| Compound | System | Theory | Remark | Thermochemical threshold energy at 0 K [eV] |
|---|---|---|---|---|
| EI fragmentation pathway SeS + e⁻ → Se⁺ + S + 2e⁻ (gas phase) | - | CCSD(T)//ωB97X-D3(BJ) | not checked against measurements | 13.27 |
| the gas-phase ion-pair formation e⁻ + Et2O → CH3CH2OCH2CH2⁺ (rearranged) + H⁻ + e⁻ | parent molecule: diethyl ether | PBE0-D3(BJ)//ωB97X-D3(BJ) | not checked against measurements | 9.43 |
| gas-phase dissociative ionization e⁻ + Te(OH)(OMe) → Te(OMe)⁺ + OH + 2 e⁻ | - | CCSD(T)//ωB97X-D3(BJ) | not checked against measurements | 11.21 |
| e + GeClBr3 → Cl + GeBr3+ + 2e (dissociative ionization, gas phase) | - | r²SCAN-D4//ωB97X-D3(BJ) | not checked against measurements | 11.74 |
| gas-phase dissociative ionization e⁻ + SnCl4(thf) → SnCl3(thf) + Cl⁺ + 2 e⁻ | thf: tetrahydrofuran | PBE0-D3(BJ)//ωB97X-D3(BJ) | not checked against measurements | 16.34 |
| gas-phase dissociative electron attachment e⁻ + SnMe3(NHMe) → SnMe2(NHMe)⁻ + CH3 | - | ωB97M-V//ωB97X-D3(BJ) | not checked against measurements | 1.21 |
| gas-phase dissociative electron attachment e⁻ + ZnMe(tBu) → ZnMe + tBu⁻ | - | r²SCAN-D4//ωB97X-D3(BJ) | not checked against measurements | 2.52 |
| capture of a free electron by vapor-phase Mo(C2H4)(CO) with dissociation to Mo(C2H4)⁻ + CO | - | B2GP-PLYP-D3(BJ)//ωB97X-D3(BJ) | not checked against measurements; a ground state's spin is unsure | 0.78 |
| electron-impact ion-pair formation from gas-phase Al(NCO)3 yielding Al(NCO)2⁺ and NCO⁻ | - | PBE0-D3(BJ)//ωB97X-D3(BJ) | not checked against measurements | 9.46 |
| gas-phase dissociative ionization e⁻ + MoCp2Cl → MoCp2 + Cl⁺ + 2 e⁻ | - | B2GP-PLYP-D3(BJ)//ωB97X-D3(BJ) | not checked against measurements | 16.52 |
| reaction NH2(g) + e⁻ → NH⁻(g) + H(g) | - | PBE0-D3(BJ)//ωB97X-D3(BJ) | not checked against measurements | 3.68 |
| gas-phase EI fragmentation pathway SnBrI + e⁻ → SnI + Br⁺ + 2e⁻ | - | PBE0-D3(BJ)//ωB97X-D3(BJ) | not checked against measurements | 15.05 |